Simulation summary

compound; symmetry; case; functional; result
ZrRuN2 (zirconium ruthenium nitride); R-3m; (11-20) surface plane, slab thickness = 5.0 Å; GGA-PBE; surface energy per unit area 2.82 J/m²
ZnCdO2; P-4m2; -; WC; bulk modulus B0 125 GPa
Sb4SSe5; -; neutral S-on-Se antisite (site 1 of 3) in a sheet, 20-atom cell; GGA-PBE; electron affinity 4.99 eV
ordered Cd0.5Hg0.5S; R3m; I_S center (next to 1 Cd and 3 Hg), 1 in every 14 substituted; PET-OMat-S (machine-learned potential); ΔE_sub -0.03 eV
ordered Al0.75Ga0.25P; P-43m; -; GFN1-xTB (tight binding); cell volume per atom 21.6 Å³/atom
chalcopyrite-type CuPN2(110) surface; -; slab thickness = 9.3 Å; PBE+D3(BJ); IP 5.52 eV
GaSc2Al3N6 (gallium scandium aluminum nitride); Amm2; C_N center (site 3 of 6), 16.7% C doping; GGA-PBE; "calculated width of the largest electronic gap close to EF 1.371 eV; calculated energy gap between occupied and unoccupied states 0.000 eV"
BaAgO2 (barium silver oxide); Cmcm; (001) surface plane, slab thickness = 8.7 Å; GGA-PBE; electron affinity 3.32 eV